Simulation summary

compound, space group, system, method, remark, mean atomic volume [Å3/atom]
Fe6PbSi, R-3m, -, LAK, doubtful, 14.2
TiCr₂NiO₆, R3, -, r²SCAN, -, 9.8
cubic Laves phase Al₂U, -, -, r²SCAN, doubtful, 19.0
BiAg₃Se₄, I4̄2m, -1.2% equibiaxial strain in (001), vdW-DF-cx, -, 28.0